Simulation summary

LiSc2BiO6 (R3), neutral Sc vacancy (site 2 of 2), 40-atom cell | PBEsol+U | total spin moment ms of the cell 2.998 μ_B | maximum site-projected spin moment 0.537 μ_B
SnBi4S7 (P-3m1, #164), P_S defect (site 2 of 4), 1 in every 21 substituted | LDA (remark: doubtful: the moment doesn't fit the electron count, so bands are partly filled on this k-mesh) | total spin moment ms of the cell 0.885 μ_B | maximum site-projected spin moment 0.176 μ_B
Na2LiIrCl6 (R3, #146), neutral Na_i defect, cell size N_atoms = 40 | r2SCAN+D3(BJ)-ATM | total spin moment ms of the cell 1 μ_B | maximum site-projected spin moment 0.228 μ_B
Ba4SiGe (R-3m, #166), neutral V_Ba defect (next to 3 Ge and 1 Si), cell size N_atoms = 24 | PBEsol (remark: doubtful: the moment doesn't fit the electron count, so bands are partly filled on this k-mesh) | total spin moment ms of the cell 0.654 μ_B | maximum site-projected spin moment 0.065 μ_B
Mg2VO3 (Immm), neutral O vacancy (site 2 of 2), 48-atom cell | r2SCAN | total spin moment ms of the cell 0.000 μ_B | maximum site-projected spin moment 2.287 μ_B
La3NiAlS7 (P63, #173), Bi_Ni defect, 1 in every 4 substituted | PBEsol (remark: not the ground state) | total spin moment ms of the cell 5 μ_B | maximum site-projected spin moment 1.166 μ_B
3R-CuAlO2, Pt_Al defect, 1 in every 16 substituted | r2SCAN | total spin moment ms of the cell 1 μ_B | maximum site-projected spin moment 0.588 μ_B
Cd4Zn4Se7Te (P3m1), Sb substituting for Se (site 7 of 7), 14.3% Sb | LDA (remark: doubtful) | total spin moment ms of the cell 0.080 μ_B | maximum site-projected spin moment 0.027 μ_B
zinc-blende GaSb (F-43m), Ag substituting for Ga, 3.7% Ag | LDA (remark: doubtful) | total spin moment ms of the cell 0.384 μ_B | maximum site-projected spin moment 0.044 μ_B
Al7PAs6 (R3m, #160), neutral V_As defect (site 6 of 6), cell size N_atoms = 42 | PBEsol (remark: doubtful: the moment doesn't fit the electron count, so bands are partly filled on this k-mesh) | total spin moment ms of the cell 0.757 μ_B | maximum site-projected spin moment 0.059 μ_B
hexagonal GeO2, Fe_Ge defect, 1 in every 9 substituted | PBEsol | total spin moment ms of the cell 4 μ_B | maximum site-projected spin moment 2.856 μ_B
Cs2RuCl2Br4 (I4/mmm, #139), neutral V_Ru defect, cell size N_atoms = 36 | HISS | total spin moment ms of the cell 6 μ_B | maximum site-projected spin moment 1.653 μ_B